Computed values

Boltzmann equation in the hybrid HSE06 predicts that O6Ru2Sr (P-31m) has an off-diagonal share of the lattice thermal conductivity at 300 K in an HSE06 BTE calculation of 3.11 % and a HSE06 average phonon linewidth-to-frequency ratio at 300 K of 1.2 %.